Simulation summary

r²SCAN run on PdNi2Si (Cmcm) finished: volume = 12.1 Å³/atom
r²SCAN run on Rh5Sr2As4 (Fmmm) finished: nearest-neighbour bond length d(Rh–As) = 2.46 angstrom, nearest-neighbour bond length d(Sr–As) = 3.28 angstrom
r2SCAN+rVV10 run on C4H8ClN3O (P2_1/c) finished: effective mass of electrons = 4.40 m_0
r2SCAN shifted to the HSE06 gap run on RbEuSe2O8 (C2/m) finished: long-wavelength index of refraction = 1.60, high-frequency relative permittivity = 2.56, real part of the complex refractive index at 589 nm = 1.62, optical birefringence (λ → ∞) = 0.031, 589 nm birefringence = 0.034, Abbe value = 31
r2SCAN+U run on PtNi2Li2O6 (C2/m) finished: density of states effective mass for electrons = 2.1 m_0, electron effective density of states (Nc) at 300 K = 7.9e+19 per cm³, ΔE to next CB (same spin) = 0.52 eV, m_h = 2.3 m_0, hole DOS mass m_dh = 2.5 m_0, hole effective density of states (Nv) at 300 K = 1e+20 per cm³
r²SCAN run on InIrRuHf (F-43m) finished: PDOS(E_F) of hafnium 5d orbitals per eV per atom of Hf = 0.037, PDOS(E_F) of ruthenium 4d orbitals per eV per atom of Ru = 0.16, PDOS(E_F) of iridium 5d orbitals per eV per atom of Ir = 0.11, PDOS(E_F) of indium 5s orbitals per eV per atom of In = 0.00, PDOS(E_F) of indium 5p orbitals per eV per atom of In = 0.019
r2SCAN+rVV10 shifted to the HSE06 gap run on C11H12O5 (P-1) finished: energy at which direct absorption first reaches 1 per micrometre = 6.11 eV, theoretical absorption onset relative to the band gap = 0.77 eV, energy at which direct absorption first reaches 10 per micrometre = 7.46 eV, coefficient of direct absorption for 589 nm light = 0.00 per μm, ideal solar cell efficiency η (thickness L = 0.5 μm, direct absorption) = 0.0 %
r2SCAN+U run on rubidium manganate (Rb2MnO4) (Pnma) finished: volume = 18.4 Å³/atom
r²SCAN run on OsK5O6 (C2/m), recoil-free γ-ray resonance absorption by osmium-189 finished: Os IS (vs. 189Ir source) = -1.69 mm/s
r²SCAN run on rubidium tetraperoxoniobate (Rb3Nb(O2)4) (I-42m) finished: volume = 16.7 Å³/atom
r2SCAN+rVV10 run on AuBiBaSe3 (P2_1/m) finished: modulus of rigidity (G) = 21.0 GPa, E-modulus = 54.0 GPa, Poisson coefficient = 0.29, density = 7.60 g/cm3, B = 40.0 GPa, universal elastic anisotropy index = 1.2
r²SCAN run on RuK3Cl2F6 (P-3m1) finished: heat of formation = -2.30 eV per atom
r²SCAN run on Ta2NbRh (P4/mmm) finished: R(450 nm) = 56 %, R(550 nm) = 63 %, R(633 nm) = 65 %, R(650 nm) = 66 %
r²SCAN run on GaZn2Zr2 (Cmmm) finished: bare conduction-electron plasma energy E_p = 3.33 eV, lowest bare plasma energy over all polarisations = 3.00 eV, lowest plasmon energy ħω_pl = 15.92 eV, solar absorptivity of the opaque material = 46 %, luminous transmittance of a 10 nm thick film = 26 %, spectral width of the hyperbolic regime = 0.00 eV
r²SCAN run on Hf2Pd2Au2InAl (P-4m2) finished: product of resistivity and electron mean free path along the least favourable axis = 14.8 ×10⁻¹⁶ Ω m²
r²SCAN run on In2Zn2Au4Ca3 (P-3m1) finished: real part of the dielectric function at 633 nm = -7.2, ε_2 at 633 nm = 16